Q: What does r²SCAN give for the Al-C pair (Al(Si)–C(Si)) in α-quartz SiO₂ (P3₂21, #154) (charge -1, C1 symmetry, local vibrational mode: the highest of 5, mainly a stretch of O-C) (remark: its lab check passed, but had no case like this; may lie within the host's longitudinal optical band)?
A: The isotope shift of the harmonic wavenumber (¹³C in place of ¹²C at the defect's C) is -18.3 cm-1 and the isotope shift of the harmonic wavenumber (¹⁸O in place of ¹⁶O at an O 1.32 Å from the defect's C) is -18.9 cm-1.

Q: What does r²SCAN give for an O atom (bonded to 2 In and 1 Ga; 2.78 Å from the defect) at an O vacancy (charge +2; the missing O was bonded to 2 In and 2 Ga; nearest metals In at 2.3 Å, Ga at 2.5 Å, In at 2.6 Å, Ga at 3.0 Å and Ga at 3.3 Å) in amorphous InGaZnO₄ with a low mass density of 5.53 g cm⁻³ (remark: not checked against measurements; a learned potential made the glass; without the cell's charged background, about 0.2 eV higher per unit of positive charge; with the core hole its sign may differ)?
A: The initial-state O 1s binding-energy shift (relative to its element's mean in the defect-free film) is 0.51 eV and the initial-state O 1s binding-energy shift (relative to the same atom without the defect) is 0.58 eV.